First-principles data

rev-vdW-DF2 predicts that GaMgF<sub>3</sub> (space group Pm-3m) has a total magnetic moment per atom of 0.0 μB/atom.
r2SCAN gives AgPaO3 (space group R-3c) a total magnetic moment per atom of 0.0 μB/atom.
r2SCAN+rVV10 gives NbCa<sub>2</sub>N<sub>3</sub> (space group Cmc2<sub>1</sub>) a total magnetic moment per atom of 0.0 μB/atom.
r2SCAN gives MoZnB (space group Cmcm) a total magnetic moment per atom of 0.0 μB/atom.
r2SCAN predicts that Nb2Sn (space group Cmcm) has a total magnetic moment per atom of 0.0 μB/atom.
r2SCAN+D4 predicts that AlSbI<sub>6</sub> (space group C2/m) has a total magnetic moment per atom of 0.0 μB/atom.
r2SCAN predicts that Ru<sub>2</sub>YB<sub>2</sub> (space group I4/mmm) has a total magnetic moment per atom of 0.0 μB/atom.
r2SCAN+rVV10 predicts that NbIrSr<sub>2</sub>O<sub>6</sub> (space group I4/m) has a total magnetic moment per atom of 0.0 μB/atom.